r²SCAN-D4/SMD//B3LYP-D4 gives the solution-phase reaction H<sub>2</sub>O<sub>2</sub> + Ge(OH)<sub>3</sub>(SiH<sub>3</sub>) → H<sub>2</sub>O + Ge(OH)<sub>3</sub>(OSiH<sub>3</sub>) (solvent: water) (1 molar in pure water, molecules treated as undissociated, explicit solvent omitted) (remark: checked against only a few measurements) a reaction free energy at 25 °C of -436.9 kJ/mol. r²SCAN-D4/SMD//B3LYP-D4 gives the solution-phase reaction HF + Si(OH)<sub>3</sub>(CH<sub>2</sub>Cl) → CH<sub>3</sub>Cl + SiF(OH)<sub>3</sub> (solvent: water) (1 molar in pure water, molecules treated as undissociated, explicit solvent omitted) (remark: checked against only a few measurements; the continuum hydrates HF too weakly) a reaction free energy at 25 °C of -151.9 kJ/mol. LC-ωPBE-D3(BJ)/SMD//B3LYP-D4 gives the reaction Si(OH)(CH<sub>3</sub>)<sub>2</sub>(OSi(OH)<sub>3</sub>) + HF → SiF(OH)(CH<sub>3</sub>)<sub>2</sub> + Si(OH)<sub>4</sub> in aqueous solution (1 molar in pure water, molecules treated as undissociated, explicit solvent omitted) (remark: checked against only a few measurements; the continuum hydrates HF too weakly) a reaction free energy at 25 °C of -35.7 kJ/mol. LC-ωPBE-D3(BJ)/SMD//B3LYP-D4 predicts that the aqueous reaction H2O2 + Ti(OH)2(OOH)(NHTi(OH)3) → Ti(OH)2(OOH)2 + Ti(OH)3(NH2) (undissociated molecules at 1 mol/L in pure water, no explicit solvent) (remark: checked against only a few measurements) has a reaction free energy at 25 °C of -50.3 kJ/mol.